First-principles data

## interstitial O near the interface of amorphous HfO2 on monolayer MoS2, 0.1 Å into the monolayer MoS2 from interface 1, bonded to 1 S at charge 0, bonded to 1 H + 1 Hf at charge -2
r2SCAN+rVV10 results
remark: one site in one model; the defect moves or rebonds away from this site; the same calculation in HSE06 missed its lab check
CTL (0/-2) referenced to the VBM of single-layer MoS2: 1.21 eV

## O dangling bond backed by one Si near the amorphous SiO2/monolayer MoS2 interface, a-SiO2 side of interface 1, d = 1.1 Å
HISS results
remark: one site in one model; one charge is only metastable; the same calculation in HSE06 missed its lab check
CTL (0/-1) referenced to the VBM of single-layer MoS2: -0.07 eV